{"formula": "Cu3PS4", "sg": "Pmn21", "case": "-0.8% biaxial strain in the (001) plane", "xc": "r²SCAN+D4", "mean high-frequency relative permittivity": 8.668, "directionally averaged long-wavelength refractive index": 2.944}
{"formula": "monoclinic AgYSr2S4", "sg": "P2/m, monoclinic", "xc": "DFT (r2SCAN)", "mean high-frequency relative permittivity": 5.399, "directionally averaged long-wavelength refractive index": 2.324}